Calculated properties

Compound & Symmetry & System & Theory & Volume [Å³/atom] \\
\hline
TaAl2 & P6222 & at 12 GPa & MACE-MPA-0 (machine-learned potential) & 15.5 \\